Compound; Space group; Case; Theory; Computed VBM–CBM gap [eV]
triclinic C₁₆H₄Cl₄N₄; P1̄; +1% equibiaxial strain in (001); HSE06+D3(BJ); 2.35
cubic perovskite CsMnCl₃; -; +3% equibiaxial strain in (001); DFT-HSE06; 5.34
tetragonal Sn3 Tl5; P4/mmm; -; optB88-vdW; 0.00
monoclinic C₃H₉ClGe; P2₁/m; -; GAM; 5.30